{"compound": "In5Sb3", "space_group": "I4/mmm", "method": "r²SCAN", "remark": "doubtful: the cell and its end members may not have kept one structure", "energy of mixing from In and Sb in the I4/mmm structure [meV/atom]": -62.86}